DFT results

hydroxylated α-cristobalite SiO2(101) (single silanols, 4.9 OH/nm²), surface O atom (bonded to Si, and to V of the adsorbate; 0.1 Å above the adsorbate-free surface's top heavy atom) beside the adsorbed product of the step O-VOCl2* + H2O → O-VOCl(OH)* + HCl (earlier: VOCl3 binds at O-H and loses Cl as HCl), adsorption density 0.61 nm⁻²
functional: r2SCAN+rVV10
remark: the product may have lower forms
bond length O-Si: 1.63 Å
bond length O-V (to the adsorbate): 1.75 Å